Simulation summary

| Crystal | Symmetry | Case | Functional | Hole effective mass mh* harmonically averaged over directions [mₑ] |
|---|---|---|---|---|
| strontium zirconium titanium oxide (Sr4ZrTi3O12) | Pmmm | pressure: 2 GPa | r2SCAN | 1.309 |